SmRh(110) [Pm-3m]/Bi12GeO20(110) [I23] interface; r²SCAN+rVV10 (remark: this method failed a lab check: work of separation); ideal work of separation 2.12 J m⁻²
GeO2(10-10) [P3121]/Ag(111) [Fm-3m] interface; r²SCAN+rVV10 (remark: this method missed its lab check); out-of-plane ε∞ of the film 2.98